First-principles data

Within r2SCAN meta-GGA, Ca_Pd in CdI2-type PdTe2 (substituted fraction x = 1/9) is found to have a length of lattice vector a of 4.157 Å, a unit-cell parameter c of 5.371 Å, an average distance from the impurity site to the 6 nearest atoms of 3.104 Å and a change in cell volume per atom of 7.353 %. Within PET-OMat-S+D3(BJ) (machine-learned potential), a sheet of α-MgCl2 (R-3m) (2 layers) is found to have a cleavage energy of 0.21 J m-2. S_Pt^{0} (site 3 of 5) in Pt5S5Se3Te2 (P3m1) (relative to the pure elements, supercell of 45 atoms) was studied in HSE06+D3(BJ) (remark: doubtful: it includes the strain energy of another functional's geometry), where its formation energy E_f equals 2.67 eV. KNaCd2Sb2(11-20) surface (P-3m1) (4.8 Å slab) was studied in DFT-LDA, where its ionization potential equals 3.99 eV. Within DFT (PBEsol), Ca8PtIn2(001) surface (C2/m) (20.2 Å slab) is found to have a specific surface energy of 0.76 J m-2. Within r2SCAN meta-GGA, Y3Ni(100) surface (Pnma) (10.2 Å slab) is found to have a work function φ of 2.75 eV. Within HSE06 hybrid DFT, P_Cu in delafossite YCuO2 (R-3m) (substituted fraction x = 1/13) is found to have a theoretical maximum gap around the Fermi energy of 2.039 eV, a theoretical ε(lowest unoccupied) − ε(highest occupied) of 2.039 eV, a M_tot per cell of 2 μB and a maximum spin magnetic moment on a single atom of 0.496 μB. In the lab, undoped YCuO2 (phase not stated) shows an optical gap of 3.5 eV. Within r2SCAN+rVV10, Sc2V3O8(100) surface (C2/m) (5.0 Å slab) is found to have an electron affinity of 1.31 eV.